Computed values

| compound | symmetry | method | density [g/cm³] | energy above competing phases [meV/atom] | cohesive energy [eV/atom] | states at Fermi level [per eV per atom] |
|---|---|---|---|---|---|---|
| BaZn | Pm3̄m | r²SCAN | 4.96 | 31 | 1.91 | 0.72 |